Computed values

H-passivated Si(100)-(2×1), each dimer atom bonded to one H, reaction Si-H* + InMe3 → Si-InMe2* + CH4 (ligand exchange on a hydrogen-ended surface), 1.18 nm² slab cell
functional: rev-vdW-DF2//r²SCAN+rVV10
remark: not checked against measurements
ΔE_ads before reaction (negative if bound): -0.44 eV
reaction energy from separated reactants to separated products: -1.20 eV
energy of the adsorbed products relative to the separated reactants, before desorption: -1.34 eV
desorption energy E_des (gaseous product): 0.14 eV

Si0.5Ge0.5(100)-(2×1):H (one H per dimer atom), etch step (*Ge)(*GeH)(*Si)SiH + HF(g) → (*GeH)(*Si)SiHF + *GeH (HF breaking the Si-Ge back bond), Si site with initial bond lengths Si–H 1.49 Å, Si–Si 2.36 Å, Si–Ge 2.40 and 2.45 Å, cleavage of the 2.40 Å bond, 1.22 nm² surface cell
functional: rev-vdW-DF2//r²SCAN+rVV10
remark: not checked against measurements; one random arrangement of the alloy
energy of adsorption before reaction (negative = favourable): -0.20 eV
reaction energy from separated reactants to product: -0.26 eV

am-SiO2 with 4.1 F per nm² of surface, ligand transfer F* + Al(CH3)3 → CH3* + AlF(CH3)2, which hands CH3 to a top Si atom (originally bonded to 3 O and 1 F), lateral cell area of 1.45 nm²
functional: ωB97M-V//r²SCAN+rVV10
remark: not checked against measurements; one patch of a glass that a learned potential made
adsorption energy of the reactant in the initial state, negative when bound: -0.66 eV
reaction energy from the separated reactants to the separated products: -0.72 eV
ΔE from separated reactants to adsorbed products, prior to desorption: -1.40 eV
desorption energy of the product molecule: 0.68 eV

otherwise Cl-passivated Ge(001)-2×1 surface, reaction SiH4(g) → SiH3* + H* (dissociative adsorption) at the two atoms of one dimer (bare Ge and bare Ge), 2.56 nm² slab cell
functional: rev-vdW-DF2//r²SCAN+rVV10
remark: not checked against measurements; the adsorbed state is at another site
ΔE_ads before reaction (negative if bound): -0.62 eV

otherwise H-covered diamond(111), reaction C2H2(g) → C2H2* (addition to dangling bonds; one C atom bonds to the bare site) at a bare C atom, a neighbouring C bears H, 0.88 nm² cell
functional: ωB97M-V//r²SCAN+rVV10 with a CCSD(T) cluster correction
remark: not checked against measurements
ΔE_ads before reaction (negative if bound): -0.25 eV
reaction energy relative to the separated reactants: -1.00 eV

β-Si3N4 (0001) surface with NH2 and NH densities of 6.0 and 6.0 nm⁻², respectively, reaction N-MoF5* + NH3 → N-MoF4(NH2)* + HF (co-reactant's ligand exchange; following N-H* + MoF6 → N-MoF5* + HF; the grafted Mo is bonded to one N of the surface; one surface proton has also moved), 1.50 nm² slab cell
functional: HSE06-D3(BJ)//r²SCAN+rVV10
remark: not checked against measurements
ΔE_ads before reaction (negative if bound): -0.49 eV
reaction energy from separated reactants to separated products: 0.51 eV
reaction energy from separated reactants to separated products, best site found: 0.46 eV
energy of the adsorbed products relative to the separated reactants, before desorption: 0.00 eV
desorption energy E_des (gaseous product): 0.51 eV

monoclinic-phase HfO2(-111) with no adsorbates, reaction Hf(NMe2)4 → Hf(NMe2)3* + NMe2* (dissociative adsorption), 1.31 nm² slab cell
functional: ωB97M-V//r²SCAN+rVV10
remark: not checked against measurements
ΔE_ads before reaction (negative if bound): -4.24 eV
reaction energy at the most stable site found, from separated reactants to product: -4.45 eV

hydroxylated beta-Ga2O3 (010) surface with 5.8 terminal and 5.8 bridging OH groups per square nanometre, reaction O-H* + InCl3 → O-InCl2* + HCl (first ligand exchange), 1.37 nm² slab cell
functional: HSE06-D3(BJ)//r²SCAN+rVV10
remark: not checked against measurements
ΔE_ads before reaction (negative if bound): -2.20 eV
reaction energy from separated reactants to separated products: 0.08 eV
reaction energy from separated reactants to separated products, best site found: -1.56 eV